Computed values

A neutral Hf_{i} center in ordered Hf0.8Zr0.2C (#139) (50-atom cell, chemical potentials of the pure elements) was studied in DFT-PBEsol, where its energy of formation equals 10.15 eV. A neutral Ni_{W} center in WRhPtNi (#119) (32-atom cell, chemical potentials of the pure elements) was studied in DFT (LDA) (remark: doubtful: it includes the strain energy of another functional's geometry), where its energy of formation equals 1.18 eV.